Crystal, Symmetry, System, Theory, Remark, Result
baddeleyite-type hafnium(IV) oxide, -, "C-vacancy pair (C_O–V_O), lowest-energy configuration for each charge state", r2SCAN meta-GGA, the supercell may bias an open shell's anisotropy; not checked against measurements, "lowest of the three principal elastic dipole components, charge -1, Fermi level pinned to the VBM (positive = lattice dilation) 3.4 eV; intermediate principal value of the elastic dipole tensor (positive = expansive) for charge state -1, Fermi level at the VBM 5.1 eV; P1 in the -1 charge state for EF = Ev (elastic dipole principal values ordered P1 ≥ P2 ≥ P3, positive for dilatation of the crystal) 10.1 eV"
α-gallium mononitride, -, "Mo interstitial defect, lowest-energy configuration for each charge state", r2SCAN meta-GGA, not checked against measurements, "lowest of the three principal elastic dipole components, charge +2, Fermi level pinned to the VBM (positive = lattice dilation) 16.8 eV; intermediate principal value of the elastic dipole tensor (positive = expansive) for charge state +2, Fermi level at the VBM 23.6 eV; P1 in the +2 charge state for EF = Ev (elastic dipole principal values ordered P1 ≥ P2 ≥ P3, positive for dilatation of the crystal) 29.3 eV"
sinoite (disilicon dinitride oxide), -, "H interstitial defect, lowest-energy configuration for each charge state", r2SCAN meta-GGA, not checked against measurements, "lowest of the three principal elastic dipole components, charge -1, Fermi level pinned to the VBM (positive = lattice dilation) 0.6 eV; intermediate principal value of the elastic dipole tensor (positive = expansive) for charge state -1, Fermi level at the VBM 4.7 eV; P1 in the -1 charge state for EF = Ev (elastic dipole principal values ordered P1 ≥ P2 ≥ P3, positive for dilatation of the crystal) 11.7 eV"
diamond cubic Si, Fd-3m, "Al on Si's site next to Ga on Si's site, in its lowest form at each charge", DD-r²SCAN, -, "lowest principal value of the force dipole tensor at defect charge q = 0 (positive when it dilates the crystal) -2.3 eV; intermediate principal elastic dipole component, charge 0 (sign convention: positive = expansive) 10.3 eV; elastic dipole tensor, max. principal value (q = 0, > 0 for expansion) 10.3 eV"